First-principles data

- bare monoclinic HfO2(-111), surface Hf atom (bonded to 6 O, and to 2 F of the adsorbate; 0.8 Å below the adsorbate-free surface's top heavy atom) beside the adsorbed product of the step WF5* → WF4* + F* (earlier: WF6 dissociates at its bond to F), coverage 0.76 per nm²: r²SCAN+rVV10 (remark: the product may have lower forms) minimum bond distance r_min(Hf–O) 2.08 Å, d_max(Hf–O) 2.33 Å, shortest Hf–F bond length to the adsorbate 2.17 Å, longest Hf–F(ads) bond length 2.53 Å